| crystal | case | method | remark | ¹⁷O NMR quadrupolar coupling parameter C_Q [MHz] |
|---|---|---|---|---|
| amorphous In-Ga-Zn oxide (In:Ga:Zn = 1:1:4) | O atom (bonded to 4 Zn; 3.20 Å from the defect) at an O vacancy (charge 0; the missing O was bonded to 1 Ga and 2 Zn; nearest metals Ga at 1.5 Å, Zn at 1.7 Å, Zn at 1.7 Å, Zn at 3.4 Å and Zn at 3.4 Å) | HSE06 on r2SCAN geometries | such values missed their lab check; a learned potential made the glass | 4.13 |